{"formula": "tetragonal GaIn₃As₄", "sg": "I4/mmm, No. 139", "case": "+0.8% biaxial strain in the (001) plane", "xc": "DFT (PBEsol)", "volume [Å3/atom]": 22}
{"formula": "tetragonal Al₄Au₃Ru", "sg": "P4/mmm, No. 123", "case": "on the lattice of RuPt3Al4", "xc": "optPBE-vdW", "theoretical VBM–CBM gap [eV]": 0.0}